Crystal	Symmetry	Theory	Result
Co$_{3}$Ga	No. 225	PBEsol	current-weighted average electron MFP ⟨ℓ⟩ at 300 K 16 nm; spin polarisation of the current towards the majority spin 87 %
GdZnSn$_{2}$	No. 129	PBEsol	current-weighted average electron MFP ⟨ℓ⟩ at 300 K 5.8 nm; abs((j_↑ − j_↓)/(j_↑ + j_↓)) 0.0 %
Fe5Ge	P-3m1	PBEsol	current-weighted average electron MFP ⟨ℓ⟩ at 300 K 7.7 nm; spin polarisation of the current towards the majority spin 44 %
Fe$_{8}$Co	No. 139	PBEsol	current-weighted average electron MFP ⟨ℓ⟩ at 300 K 12 nm; spin polarisation of the current towards the majority spin 35 %
cubic Laves phase YCo$_{2}$	-	PBEsol	current-weighted average electron MFP ⟨ℓ⟩ at 300 K 5.4 nm; spin polarisation of the current towards the majority spin 61 %
Ni$_{8}$Pd	No. 139	PBEsol	current-weighted average electron MFP ⟨ℓ⟩ at 300 K 63 nm; spin polarisation of the current towards the majority spin 78 %
NaCl-type GdAs	-	PBEsol	current-weighted average electron MFP ⟨ℓ⟩ at 300 K 24 nm; abs((j_↑ − j_↓)/(j_↑ + j_↓)) 0.0 %
antiperovskite Co$_{3}$CuN	-	PBEsol	current-weighted average electron MFP ⟨ℓ⟩ at 300 K 5.0 nm; spin polarisation of the current towards the majority spin 52 %
MnCoGe	No. 156	PBEsol	current-weighted average electron MFP ⟨ℓ⟩ at 300 K 3.7 nm; abs((j_↑ − j_↓)/(j_↑ + j_↓)) 0.0 %
C15 ScFe$_{2}$	-	PBEsol	current-weighted average electron MFP ⟨ℓ⟩ at 300 K 7.2 nm; spin polarisation of the current towards the majority spin -37 %
Co5Ir	Amm2	PBEsol	current-weighted average electron MFP ⟨ℓ⟩ at 300 K 4.9 nm; spin polarisation of the current towards the majority spin 15 %